Calculated properties

crystal; space group; functional; unscreened plasma frequency [eV]; Fermi-surface rms average of v_F [×10⁵ m/s]; product of resistivity and mean free path [×10⁻¹⁶ Ω m²]; plasma frequency along the direction where it is lowest [eV]; maximum plasma frequency [eV]; resistivity × MFP along the best axis [×10⁻¹⁶ Ω m²]
C1 Fe2 La1 Si1; Cmcm, no. 63; r²SCAN; 2.17; 2.64; 29.4; 1.75; 2.42; 24.2
In3 Ir1 Rh2 Y3; P-62m, no. 189; r²SCAN; 3.12; 3.63; 19.8; 2.56; 4.02; 12.3
Er1 Ga1 Pd1; Pnma, no. 62; r²SCAN; 4.10; 4.93; 15.0; 3.28; 4.51; 12.2
Al1 Cu1 Ga2 La1; I-4m2, no. 119; r²SCAN; 4.23; 6.89; 20.4; 3.34; 4.61; 18.7
Ca1 Ge2 Ru1; P2_1/m, no. 11; r²SCAN; 3.65; 4.95; 19.4; 2.80; 4.19; 14.7
Al1 Ge1 Mn1; Cm, no. 8; r²SCAN; 3.92; 5.38; 18.2; 2.40; 5.62; 9.44
Cr1 Ti1 V2; P4/mmm, no. 123; r²SCAN; 4.94; 3.36; 7.51; 4.42; 5.18; 6.72
CaZrRuO6; P-31c; r²SCAN; 1.05; 1.09; 52.0; 0.80; 1.42; 29.4